Calculated properties

r2SCAN run on monoclinic Au2In3Sr2 [C2/m] finished: Au–In nearest-neighbor distance = 2.81 Å, Sr–Au nearest-neighbor distance = 3.30 Å
r2SCAN run on monoclinic O4PbTe [C2/c] finished: average Bader volume of Pb = 20.5 Å^3, average Bader volume of Te = 8.7 Å^3, average Bader volume of O = 12.9 Å^3
r2SCAN run on Na3PaNp2N6 [C2/m] finished: net magnetic moment μ = 0.33 μB per atom
r2SCAN run on orthorhombic Mn5Ta6V [Cmmm] finished: electron occupation of the 5d subshell per tantalum atom = 4.0, DOS-weighted average of E − EF over occupied Ta 5d states = -2.60 eV, electron occupation of the 3d subshell per vanadium atom = 4.0, DOS-weighted average of E − EF over occupied V 3d states = -1.57 eV, electron occupation of the 3d subshell per manganese atom = 6.0, DOS-weighted average of E − EF over occupied Mn 3d states = -1.82 eV
r2SCAN+rVV10 run on rhombohedral Ir3Te8 [R-3] finished: L* = 74, CIELAB a* (+ red, − green) = 1, color parameter b* = -1, C* (CIELAB color) = 2
r2SCAN run on tetragonal MoRu4Sc3 [P4/mmm] finished: bulk resistivity times mean free path along the axis where the product is largest = 40.9 ×10⁻¹⁶ Ω m²
HSE06 run on cubic AsAuCaSr [F-43m] finished: calculated VBM–CBM gap = 0.65 eV
r2SCAN run on orthorhombic Mg3O8Ta2 [Cmce] finished: Pugh's ratio B/G = 1.80, longitudinal wave velocity = 5.70 km/s, vt = 3.22 km/s, mean sound speed = 3.58 km/s, T_Debye = 466 K, κL,min = 1.3 W/(m·K)
r2SCAN+U shifted to the HSE06 gap run on RaV2F6 [P-31m] finished: threshold energy for direct absorption of 1 per micrometer = 5.04 eV, calculated energy difference ΔE (absorption onset minus band gap) = 1.98 eV, threshold energy for direct absorption of 10 per micrometer = 5.96 eV, absorption coefficient at 589 nm from direct transitions = 0.00 per μm, ideal solar cell efficiency for a 0.5 μm thick absorber with direct absorption only = 0.1 %
r2SCAN+rVV10 run on SrBi5O9 [P1] finished: EFG tensor eigenvalue Vzz for Sr = 3.23 ×10²¹ V/m², asymmetry parameter η of the Sr EFG tensor = 0.60, abs(CQ) for Sr = 23.9 MHz, highest pure quadrupole resonance frequency of strontium = 3.86 MHz
r2SCAN run on orthorhombic La2NiRh2ScSn3 [Amm2] finished: bulk resistivity times mean free path along the axis where the product is largest = 28.9 ×10⁻¹⁶ Ω m²
r2SCAN+rVV10 run on monoclinic C2H3CuN4 [P21/c] finished: effective hole mass along the crystallographic c axis = 2.0 m_0, hole mass along the b-axis = 2.1 m_0
HSE06 run on tetragonal BaCoPr2S5 [I4/mcm] (remark: 4f levels left out) finished: calculated minimum direct energy gap = 2.29 eV
r2SCAN+rVV10 run on Ca2GeI6 [P-31m] finished: splitting of the top two valence bands = 0.68 eV
HSE06 run on trigonal BiF6KMg [P-31c] finished: calculated minimum direct energy gap = 6.22 eV, calculated band gap including spin-orbit coupling = 5.35 eV, calculated direct gap Eg,dir with spin-orbit coupling included = 5.52 eV
r2SCAN run on monoclinic Al3C3Nb2Y4 [C2/c] finished: DOS-weighted average of E − EF over occupied C 2p states = -2.83 eV